Simulation summary

| Formula | Space group | Functional | Remark | ω_max(Γ) [1/cm] |
|---|---|---|---|---|
| tetragonal InRuSc2 | P4/mmm | r²SCAN | without LO-TO splitting | 299 |
| trigonal ZnCaO2 | P3121 | r²SCAN+D3(BJ) | without LO-TO splitting | 637 |